DFT results

crystal, space group, case, theory, remark, result
antifluorite Mg2Ge, Fm-3m, -, AM05, -, calculated gap between filled and empty levels 0.057 eV
ordered Sn1.5Si2.5Ge3C, "P1, triclinic", "neutral vacant Si site (VSi) (site 1 of 5), 32-site supercell", HSE, -, calculated gap between filled and empty levels 0.000 eV
ordered Cd0.8Zn0.2Se0.2Te0.8, "I-4m2, tetragonal", "neutral Cd on the Te site (CdTe) (next to 2 Cd and 2 Zn), 30-site supercell", r²SCAN, -, calculated gap between filled and empty levels 0.348 eV
thortveitite-type indium digermanate, -, "substitutional Ag impurity at the Ge site (AgGe), 1/6 substitution", GGA-PBEsol, -, calculated gap between filled and empty levels 0.000 eV
ordered In0.5Ga0.5BP2, "Amm2, orthorhombic", "substitutional Pb impurity at the In site (PbIn), 1/4 substitution", r²SCAN+SOC, -, calculated gap between filled and empty levels 0.000 eV
chalcopyrite CuAlS2, I-42d, "Zr substituting for Al, 1 in 10", DD-r²SCANH, -, calculated gap between filled and empty levels 1.962 eV; net spin moment of the cell 1 μB; largest spin moment on one atom 0.572 μB
MnSb2Yb, "P4/nmm, tetragonal", "neutral vacant Sb site (VSb) (8-fold site), 32-site supercell", LDA+U, 4f levels left out, calculated gap between filled and empty levels 0.000 eV
spinel sodium wolframate, -, "neutral Na on the W site (NaW), 28-site supercell", GGA-PBEsol, -, calculated gap between filled and empty levels 0.000 eV